B₂PAs(110) surface (I4̄2d), film 11.5 angstroms in thickness by HSE => average nearest-neighbor distance 1.960 Å, separation of the film's two opposite outermost atomic planes 10.28 Å, smallest interatomic separation 1.902 Å
VCrPd₁₄ (P4/mmm), neutral Vac_Pd center (site 5 of 5), calculated in a cell of 32 atoms by HSE12s (remark: doubtful) => net spin magnetic moment per cell 6.571 Bohr magnetons
PtCuGa₄(101) surface (P4/mmm), film 6.7 angstroms in thickness by HSE (remark: doubtful) => electron work function 4.27 eV
2H-WSe2 (P63/mmc), C substituting for Se, 1 in 16 by HSE06+D3(BJ) (remark: doubtful: it includes the strain energy of another functional's geometry) => energy of substitution 3.67 eV
copper sesquioxide(010) surface (Fdd2), film 14.9 angstroms in thickness by HSE => surface energy 1.30 J/m²
Ti5Pt3 (Cmmm), Co substituting for Pt (next to 4 Pt and 8 Ti), 1 in 12 by GGA-PBEsol => energy of substitution 1.24 eV
InSbSSe2, sheet by DFT-LDA (remark: doubtful) => valence band maximum below the vacuum level 5.57 eV
Cd₄FeOSe₄ (I4̄) by CHGNet 0.3.0 (machine-learned potential) => elastic modulus C44 11.95 GPa, polycrystalline Poisson's ratio ν (Hill average) 0.413, polycrystalline longitudinal sound velocity 3.380 km s⁻¹, speed of sound (shear waves, polycrystal) 1.299 km s⁻¹, elastic-constant Debye temperature T_D 149.3 K
HfZrN₂ (P6̄m2) by WC => N(E) within ~0.4 eV of E_F 0.259 states/eV per atom
ZnSnPSb (I2₁2₁2₁), Pb_Sn center, 1 in every 8 substituted by r²SCAN => calculated ε(lowest unoccupied) − ε(highest occupied) 0.000 eV
Ta₃Mo(100) surface (I4/mmm), film 9.2 angstroms in thickness by r²SCAN => surface energy 2.65 J/m²
Sr₅Mg(101̄0) surface (R32), film 4.0 angstroms in thickness by r²SCAN => electron work function 2.58 eV
Hf₂TaS₃Se₃ (R3), 2D slab, 1L nanosheet by r2SCAN+rVV10 (remark: doubtful: it includes the strain energy of another functional's geometry) => enthalpy of formation -1.39 eV atom⁻¹
InAl₂As₂Sb (I4̄m2), neutral Sb_In center, calculated in a cell of 54 atoms by MS-B86bl => calculated ε(lowest unoccupied) − ε(highest occupied) 0.039 eV
Au₁₂Ag₃Al (P4/mmm), In_Au center (site 2 of 5), 1 in every 24 substituted by GGA-PBEsol (remark: doubtful) => energy of substitution 0.28 eV
Pd₅InGe (P4/mmm), Ag_Pd center (12-fold site), 1 in every 20 substituted by GGA-PBEsol => N(E) within ~0.4 eV of E_F 0.314 states/eV per atom
rhombohedral perovskite LaNiO₃, Si_Ni center, 1 in every 8 substituted by r²SCAN => N(E) within ~0.4 eV of E_F 0.077 states/eV per atom, net spin magnetic moment per cell 8 Bohr magnetons, largest local magnetic moment (spin contribution) 1.454 Bohr magnetons
Ga₄Al₄NP₇ (P1), Pb_Ga center (site 3 of 4), 1 in every 8 substituted by HISS => calculated ε(lowest unoccupied) − ε(highest occupied) 0.000 eV
Ta3V3SiGe2 (P-62m) by r²SCAN => elastic modulus C13 139.7 GPa, elastic modulus C33 293.4 GPa, elastic modulus C44 141.0 GPa, largest local magnetic moment (spin contribution) 1.293 Bohr magnetons, mixing energy relative to TaVGe and TaVSi in the P6̄2m structure -11.11 meV/atom, polycrystalline Poisson's ratio ν (Hill average) 0.258
BaPtSnGe₂ (I4mm) by r2SCAN+SOC => N(E) within ~0.4 eV of E_F 0.345 states/eV per atom
Hf4ZrCo5 (P4/mmm), (110) surface, 4.4 Å film by r²SCAN (remark: doubtful) => N(E) within ~0.2 eV of E_F 0.765 states/eV per atom, largest local magnetic moment (spin contribution) 0.918 Bohr magnetons
YNi₄Ga₂Al (R3̄m) by TM => N(E) within ~0.2 eV of E_F 0.486 states/eV per atom
KLuO₂(112̄0) surface (P6₃/mmc), film 6.7 angstroms in thickness by HISS+SOC => valence band maximum below the vacuum level 4.45 eV
elemental tin, (110)-cut slab, approx. thickness 8 Å, Ge instead of the outermost Sn by r²SCAN (remark: doubtful) => N(E) within ~0.2 eV of E_F 0.449 states/eV per atom